1. CH3N(C)CH2CH2NCH adsorbed on Al/Ni-terminated NiAl(110): optB88-vdW//rev-vdW-DF2 (remark: the same calculation in rev-vdW-DF2 missed its lab check) formation energy (against CH4(g), NH3(g) and H2(g)) 6.14 eV
2. cyclo-[C(CCH₃)CHCHCHCH] on Si-terminated CoSi₂(111): rev-vdW-DF2 (remark: this method missed its lab check) formation energy (against CH4(g) and H2(g)) 7.38 eV
3. interstitially incorporated O₂ molecule in amorphous gallium-zinc oxide (Ga:Zn molar ratio of 1:2), relative to O₂ gas with EF at the conduction band minimum, for a void-adjacent site whose q = 0 configuration is triplet O₂ with neither O metal-bound: HSE06 (remark: a learned potential made the glass; not checked against measurements, and a related check on crystals missed; without dispersion; one site in one model) formation energy (charge 0) 0.32 eV
4. Nb(CH₂) adsorbed on the (10-12) facet of NbSi₂ with Si as the terminating layer: rev-vdW-DF2 (remark: this method missed its lab check) formation energy (against Nb(s), CH4(g) and H2(g)) 0.76 eV
5. adsorbed Ti(HBr)N on N/Ti-terminated TiN(100): RPBE//rev-vdW-DF2 (remark: the same calculation in rev-vdW-DF2 missed its lab check; some starts fell apart, so it may be short-lived) formation energy (against Ti(s), HBr(g), NH3(g) and H2(g)) 1.21 eV
6. SiN(C(CH₃)(NCH₃))(CH₃) on NiSi(111) with mixed Ni–Si termination: RPBE//rev-vdW-DF2 (remark: the same calculation in rev-vdW-DF2 missed its lab check) formation energy (against CH4(g), NH3(g), SiH4(g) and H2(g)) 4.11 eV
7. (O₂)_i in a-Ga₂O₃, relative to O₂ gas with EF at the conduction band minimum, for a void-adjacent site whose q = 0 configuration is triplet O₂ with neither O metal-bound: HISS (remark: a learned potential made the glass; not checked against measurements, and a related check on crystals missed; without dispersion; one site in one model) formation energy (charge 0) 1.00 eV, formation energy (charge -1) 0.22 eV, formation energy (charge -2) -1.99 eV
8. Ta(NH₂)Br on N-terminated ε-TaN(10-11): rev-vdW-DF2 (remark: this method missed its lab check) formation energy (against Ta(s), HBr(g), NH3(g) and H2(g)) -3.31 eV
9. Hf(NH3)F4 adsorbed on Hf/N-terminated HfN(100): rev-vdW-DF2 (remark: this method missed its lab check; the program warned about an electronic state) formation energy (against Hf(s), HF(g), NH3(g) and H2(g)) -10.83 eV
10. adsorbed Mo atom on Si-terminated tetragonal MoSi₂(112) in the presence of preadsorbed F (12.1 atoms nm⁻²), supercell area of 1.24 nm²: rev-vdW-DF2 (remark: this method missed its lab check on clean surfaces; the surface itself rearranges; an adsorbed atom has sunk below the surface; may include a further rebuilding of the surface) formation energy (against Mo(s)) 1.01 eV, change in adsorption energy from the clean surface (positive if weaker) 0.31 eV
11. W((CH3)3CN)2 adsorbed on Si-terminated tetragonal WSi2(112): RPBE//rev-vdW-DF2 (remark: the same calculation in rev-vdW-DF2 missed its lab check) formation energy (against W(s), CH4(g), NH3(g) and H2(g)) 7.16 eV
12. Mo(C6H6)2(NH3) adsorbed on Mo/N-terminated β-Mo2N(001): optB88-vdW//rev-vdW-DF2 (remark: the same calculation in rev-vdW-DF2 missed its lab check) formation energy (against Mo(s), CH4(g), NH3(g) and H2(g)) 9.04 eV
13. hole-induced peroxide defect (self-trapped holes, net charge +2) in underdense amorphous InGaZnO₄ (5.24 g/cm³), mean over sites at the VBM, electron chemical potential at the CBM, referenced to the defect-free host film: DD-PBE0 (remark: a learned potential made the glass; not checked against measurements, and a related check on crystals missed) formation energy (charge +2) 4.82 eV
14. CH2CCCHCHCH adsorbed on Al/Ir-terminated IrAl(110): optB88-vdW//rev-vdW-DF2 (remark: the same calculation in rev-vdW-DF2 missed its lab check) formation energy (against CH4(g) and H2(g)) 6.65 eV
15. CN on Co(0001): optB88-vdW//rev-vdW-DF2 (remark: the same calculation in rev-vdW-DF2 missed its lab check) formation energy (against CH4(g), NH3(g) and H2(g)) 1.87 eV
16. SiCH3 adsorbed on Si-terminated IrSi(011) (axes b < a < c): RPBE//rev-vdW-DF2 (remark: the same calculation in rev-vdW-DF2 missed its lab check) formation energy (against CH4(g), SiH4(g) and H2(g)) -0.44 eV